Formula	Symmetry	System	observed	Theory	Remark	Result
HgP2	Pna21	-	-	r²SCAN	without LO-TO splitting	highest Γ-point phonon frequency 463 cm^-1
Mg₃Hf₂	R3̄m, no. 166	-	-	SevenNet-l3i5 (machine-learned potential)	-	formation energy 0.03 eV/atom
half-Heusler MgAuSn	-	-	-	MS0	-	calculated band-gap energy 0.00 eV
MgCdSnS₃	P3m1, no. 156	biaxially strained by -0.5% in the (112̄0) plane	-	r²SCAN	without LO-TO splitting	highest Γ-point phonon frequency 299 cm^-1
Sc₂SnO	R3̄m, no. 166	-	-	r²SCAN	-	density of states within about 0.2 eV of the Fermi energy 0.457 states/eV per atom; mean Fermi speed 5.168 10⁵ m/s; isotropically averaged Drude plasma energy 4.981 eV; Drude ħω_p (ab-plane component) 5.798 eV; ρ × λ (directional average) 12.96 10⁻¹⁶ Ω m²; ρλ perpendicular to the c-axis 9.628 10⁻¹⁶ Ω m²
CdPbF₆	R3̄, no. 148	-	-	PBEsol	-	formation energy -2.00 eV/atom
Pt₂CuAl	I4/mmm, no. 139	-	-	WC	-	density of states within about 0.2 eV of the Fermi energy 0.235 states/eV per atom; mean Fermi speed 9.674 10⁵ m/s
RbAuSeS	Pmc2₁, no. 26	-	-	SevenNet-l3i5 (machine-learned potential)	-	volume 29.0 Å3/atom
MgNiO₂	I4₁/amd, no. 141	-	-	PBEsol	not the ground state; without LO-TO splitting	highest Γ-point phonon frequency 483 cm^-1
ScIrSi	P-62m	-	-	PBEsol	-	formation energy -1.15 eV/atom
AgSiSb	R3m, no. 160	-	-	PET-OMat-S (machine-learned potential)	-	formation energy 0.23 eV/atom
Rb₆OTe₂	P3̄m1, no. 164	-	-	PBEsol	-	elastic stiffness coefficient c44 8.41 GPa; highest Γ-point phonon frequency of the simulation cell 258.0 cm^-1; ν (Hill average) 0.253; polycrystalline P-wave velocity 2.653 km s⁻¹; polycrystalline transverse sound velocity 1.526 km s⁻¹; θ_D from elastic constants 152.8 K
Be3Zn2Se2Te3	R3m	-	-	r²SCAN	-	CBM effective mass 0.21 m0
Al₅PAs₄	R3m, no. 160	-	-	PBEsol	-	calculated band-gap energy 1.28 eV
wurtzite-stannite MgCu₂SiSe₄	-	-	-	r²SCAN	-	calculated lowest direct bandgap 1.341 eV
BaSrB2S5	P1	-	-	SevenNet-0 (machine-learned potential)	-	volume 27.7 Å3/atom
CoZn₅	R32, no. 155	-	-	HSE06	-	wavenumber of the lowest-lying optical phonon at the Brillouin zone centre (negative if imaginary) 99.59 cm^-1
VW3CN3	P-6m2	-	-	PBEsol	-	formation energy -0.62 eV/atom
CaRu₂GeAs	I4mm, no. 107	-	-	r²SCAN-L	-	volume 18.2 Å3/atom
SrFe₂SiP	I4mm, no. 107	-	-	vdW-DF-cx	-	density of states within about 0.2 eV of the Fermi energy 0.751 states/eV per atom
InBSb₂	P4̄m2, no. 115	ε_[100] = -1%, uniaxial	-	vdW-DF-cx	-	density of states within about 0.2 eV of the Fermi energy 0.113 states/eV per atom; energy difference ΔE with respect to the unstrained lattice 0.565 meV/atom; stress along the uniaxial loading direction (positive for tension) -0.625 GPa
InGaP₂	P3m1, no. 156	-	-	PET-OMAD-S (machine-learned potential)	-	directionally averaged lattice thermal conductivity κ_L at 300 K 37.41 W/m·K; κ_ph(300 K) perpendicular to the c axis 39.76 W/m·K; lattice thermal conductivity parallel to c (300 K) 32.71 W/m·K; orientation-averaged phonon thermal conductivity at 300 K for isotopically pure material 38.39 W/m·K
LuIr₄Au	F4̄3m, no. 216	-	-	mBEEF	-	volume 16.2 Å3/atom
NaAgYInI6	R3	+1% biaxial strain in the (0001) plane	-	PET-MAD-S 1.6 (machine-learned potential)	without LO-TO splitting	highest Γ-point phonon frequency 157 cm^-1
BaSrCa₂Ge₂	Pmn2₁, no. 31	in the BaSrCa₂Sn₂ lattice	-	optB88-vdW	-	calculated band-gap energy 0.32 eV
Na2Ba2BiSb	P-4m2	-	-	HSE06	-	volume 42.2 Å3/atom
SnPtS3Se	Cm	+3% uniaxial strain along [001]	-	LDA	-	calculated band-gap energy 0.31 eV
BaSrW2O8	I-4	-	-	r²SCAN	without LO-TO splitting	highest Γ-point phonon frequency 939 cm^-1
MgHg₂S₃	Cm, no. 8	-	-	r²SCAN	-	volume 24.8 Å3/atom
MgSnF₆ (magnesium hexafluorostannate)	R3̄, no. 148	-	a = 5.31, c = 13.58 Å (LiSbF6 type)	r²SCAN	doubtful: two programs disagree under PBEsol	lattice parameter a 5.198 Å
MoCoRh₅Al	Pmmm, no. 47	-	-	r²SCAN	-	formation energy -0.33 eV/atom
Ga₃Al₂P₂Sb₃	R3m, no. 160	shear strain of +2.25% between the [112̄0] and [11̄00] directions	-	HISS	-	calculated lowest direct bandgap 1.051 eV; energy difference ΔE with respect to the unstrained lattice 1.919 meV/atom; τ 1.096 GPa